NaCuFe2Se4 (Cm) / r2SCAN meta-GGA / calculated density 4.29 g/cm3 / atomisation energy per atom 3.61 eV atom⁻¹
orthorhombic Cs2Ba3GeCl4 (Immm, No. 71) / HSEsol / calculated Eg 0.4 eV
KSi2N3 (C2/c) / r2SCAN+rVV10 / calculated density 3.14 g/cm3 / formation energy with respect to competing phases 12 meV atom⁻¹ / atomisation energy per atom 5.34 eV atom⁻¹
hexagonal YMnPt (P-62m, No. 189), temperature: 1200 / PET-OMat / average linear CTE (300–1200 K, MD with a universal MLIP) 13.4 10⁻⁶/K / axial CTE anisotropy α_max − α_min (300–1200 K, universal MLIP MD) 25.5 10⁻⁶/K
B9O (C2/m) / r2SCAN meta-GGA / formation energy -0.5 eV atom⁻¹
tetragonal Rb2MgMnF6 (P4/mmm, No. 123) / r2SCAN+U / magnetic moment per atom 0.0 μB/atom
orthorhombic CaMgRh4B4 (F222, No. 22) / r2SCAN meta-GGA / calculated Eg 0.0 eV
hexagonal LiCaNi3Ga (P63mc, No. 186) / DFT (PBE) / calculated density 5.46 g/cm3 / formation energy with respect to competing phases 12 meV atom⁻¹ / atomisation energy per atom 3.68 eV atom⁻¹ / DOS(EF) 0.57 per eV per atom